Simulation summary

| Formula | Theory | Remark | Result |
|---|---|---|---|
| film of fcc Cu (100) on orthorhombic Si2N2O (110) | r2SCAN+rVV10 with HSE06 band edges | this method failed a lab check: a barrier's change between two metals on one substrate | φBn 4.02 eV; φBp 2.63 eV |
| hexagonal Co (0001) on a cubic ZnS (111)B substrate, lattice match 2 | r2SCAN+rVV10 | this method failed a lab check: work of separation | work of separation W_sep 1.96 J m⁻² |